1. the Σ7 (321)[-111] symmetric tilt grain boundary in bcc Mo, pulled along its normal at 0 K with the lateral lattice held, 30-site bicrystal 2.7 Å across at its narrowest with boundaries 13 Å apart: DFT (PBEsol) (remark: not checked against measurements) change in the ideal tensile strength from the perfect crystal's (that being pulled the same way in its smallest cell) -42.6 %